Calculated properties

Q: What does DFT-r2SCAN give for orthorhombic InNi2Y2(110) (Cmmm, no. 65) (outermost layer Y, subsurface Ni)?
A: The work function φ is 3.10 eV.